Simulation summary

Crystal	Symmetry	System	Functional	Remark	Hole effective mass (harmonic mean over directions) [m0]
Ag2ZnSiO4	Pc, monoclinic	+1.6% (001) biaxial strain	DFT-r2SCAN	doubtful	3.363